DFT results

At the r2SCAN level, the Al-Mo pair (Al_In–Mo_In) in c-diindium trioxide (charge +3, C1 symmetry, local vibrational mode: the 3rd highest of 3 found about its light atoms, mostly of atoms other than the defect's Al, in a phonon gap) (remark: the structure may be metastable in r2SCAN; further local modes may be missing; may lie within the host's longitudinal optical band) shows a fraction of the mode's kinetic energy localized on the defect's Al atom of 0.04.
At the r2SCAN level, the B-N pair (B_Ga–N_i) in wurtzite gallium mononitride in P63mc (charge -1, Cs symmetry, local vibrational mode: the 2nd highest of 10, shared by the defect's N and B) shows a fraction of the mode's kinetic energy localized on the defect's N atom of 0.35, a squared amplitude of the normalized mass-weighted eigenvector on one N atom at a distance of 1.48 Å from the defect N of 0.30, a fraction of the mode's kinetic energy localized on the defect's B atom of 0.21, a fractional contribution to the kinetic energy of the mode from one nitrogen atom located 1.65 Å from the defect boron of 0.09 and an inclination to the c axis of the motion of the nitrogen atom in the defect of 7 deg.
According to r2SCAN, the As-C pair (As_B–C_As) in cubic boron monoarsenide in F-43m (charge -1, C3v symmetry, local vibrational mode: the 4th highest of 4, 2-fold degenerate, in a phonon gap) (remark: the cell may be too small; may depend on the cell's size and k-points) has a fraction of the mode's kinetic energy localized on the defect's C atom of 0.28, a squared amplitude of the normalized mass-weighted eigenvector on a B atom 1.64 Å from the defect C, largest of 3 such values of 0.18, a squared amplitude of the normalized mass-weighted eigenvector on a B atom 1.64 Å from the defect C, 2nd largest of 3 such values of 0.18 and a kinetic energy fraction of the mode localised on the 3rd largest contributor of the 3 B neighbours at 1.64 Å from the defect C of 0.18.
At the r2SCAN level, the Y-N pair (Y_Al–N_i) in wurtzite aluminium nitride (charge +2, C1 symmetry, local vibrational mode: the only one, mainly a stretch of N-N) shows a fraction of the mode's kinetic energy localized on the defect's N atom of 0.53, a squared amplitude of the normalized mass-weighted eigenvector on one N atom at a distance of 1.20 Å from the defect N of 0.47 and an inclination to the c axis of the motion of the nitrogen atom in the defect of 26 deg.
At the r2SCAN level, the C-vacancy pair (C_S–V_S) in tungstenite (tungsten(IV) sulfide) in P63/mmc (2H polytype, at the measured lattice, charge 0, C3v symmetry, local vibrational mode: the 2nd highest of 2) shows a fraction of the mode's kinetic energy localized on the defect's C atom of 0.87, a squared amplitude of the normalized mass-weighted eigenvector on a W atom 1.97 Å from the defect C, largest of 3 such values of 0.04, a squared amplitude of the normalized mass-weighted eigenvector on a W atom 1.97 Å from the defect C, 2nd largest of 3 such values of 0.04, a kinetic energy fraction of the mode localised on the 3rd largest contributor of the 3 W neighbours at 1.97 Å from the defect C of 0.04 and an inclination to the c axis of the motion of the carbon atom in the defect of 0 deg.
At the r2SCAN level, the Ti-H pair (Ti_Hf–H_i) in hafnium zirconate in Pc (polar orthorhombic phase, Hf and Zr in alternate (001) planes, charge -3, C1 symmetry, local vibrational mode: the highest of 3) shows a fraction of the mode's kinetic energy localized on the defect's H atom of 0.98.
At the r2SCAN level, As on Ga's site next to interstitial H in zinc-blende GaAs in F-43m (charge +1, C3v symmetry, local vibrational mode: the highest of 2, mainly a stretch of As-H) shows a fraction of the mode's kinetic energy localized on the defect's H atom of 0.99 and a tilt of the defect H atom's oscillation direction away from ⟨111⟩ of 0 deg.